First-principles data

Calculations on the (0001) surface of SrRu2O6 (space group P-31m) with r²SCAN yield an ionization potential of 3.5 eV.